First-principles data

- C on O's site with added H near the interface of amorphous SiO2 on amorphous InGaZnO4, 1.2 Å into the amorphous SiO2 from interface 1: HSE06 (remark: one site in one model; a metastable level; its depth differs with its charge; this method missed its lab check) transition level above valence band of amorphous InGaZnO4 (+1/0) 2.22 eV
- VC (Fm-3m), in tension along [100], other stresses relaxed: r2SCAN (remark: past the first instability in r2SCAN) shortest V-C distance (among the unstrained crystal's neighbours, at the highest stress) 2.02 Å, longest V-C distance (among the unstrained crystal's neighbours, at the highest stress) 2.43 Å
- β-gallia (C2/m, no. 12), complex formed by an iron dopant on a gallium site and an indium dopant on a gallium site, charge +1, spin 2, on the Ga site with 6 O at a mean 2.00 Å and the Ga site with 6 O at a mean 2.00 Å, about C1 symmetry: r²SCAN on HSE06 geometries (remark: the ground state is unsure) net spin on all the Fe atoms 3.45 electrons, net spin on all the Ga atoms 0.04 electrons, net spin on all the In atoms 0.01 electrons, net spin on all the O atoms 0.50 electrons
- non-crystalline In–Ga–Zn oxide with [In]:[Ga]:[Zn] = 1:3:6, O atom (bonded to 2 Ga and 1 Zn; 3.01 Å from the defect) at an O vacancy (charge +2; the missing O was bonded to 2 Ga and 1 Zn; nearest metals Ga at 2.0 Å, Zn at 2.5 Å, Zn at 3.1 Å, Ga at 3.2 Å and Zn at 3.4 Å): HSE06 on r²SCAN geometries (remark: such values missed their lab check; a learned potential made the glass; includes a lasting rearrangement of the glass) quadrupole coupling C_Q of ¹⁷O 4.42 MHz
- reactant complex of the gas-phase abstraction Pt(CH3)2(cod) + Br → Pt(cyclo[CH2CH2CHCHCH2CHCHCH])(CH3)2 + HBr, doublet; cod: 1,5-cyclooctadiene: PW6B95-D3(BJ)//ωB97X-D3(BJ) (remark: not checked against measurements) enthalpy at 298 K relative to the separated reactants -104.4 kJ/mol
- α-cristobalite SiO2(101) with 4.9 single silanols per nm², band of the O-C stretch of CH3 bonded to O (mixed with the Si-O stretch of O bonded to C and Si; 3 modes per cell) at the reacting site after the step O-H* + Si(nPr)(OMe)3 → O-Si(OMe)3* + C3H8, 1.6 nm² cell: PBEsol (remark: such values missed their lab check in r2SCAN+rVV10; the product may have lower forms) harmonic wavenumber (intensity-weighted mean) 1087 cm-1
- Ge on Ga's site with added H near the interface of Al2O3 on cation-terminated In0.5Ga0.5As(001), 3.6 Å deep in In₀.₅Ga₀.₅As, from interface 1 at its cation-terminated top (001) face bordering Al₂O₃: HISS (remark: one site in one model; the passivant doesn't stay bonded at the defect; includes a wider rearrangement of the stack; not checked against measurements) binding energy (positive if bound) relative to a free H atom (Fermi level at the VBM of In0.5Ga0.5As) 1.99 eV, binding energy (positive if bound) relative to a free H atom (Fermi level at mid-gap of In0.5Ga0.5As) 1.57 eV
- the aqueous cleavage of the Ge-Si bond of Ge(OH)F2-SiH3 (a cluster model of SiGe) by OH⁻, 3 further explicit waters, etchant at 1 mol/L, associative path: LC-ωPBE-D3(BJ)/SMD//B3LYP-D4 (remark: this method missed its lab check; the change with temperature is unreliable; ωB97M-V's barriers for Ge and SiGe are far above those from measured etch rates) log10 of the Eyring rate per bond in s⁻¹ (80 °C, 1 mol/L of etchant) -10.6